formula  symmetry  case  functional  electron affinity χ [eV]
(010)-oriented Ba₂RuO₂Se₂ surface  C2/m, monoclinic  10.0 Å thick film  HSE  2.5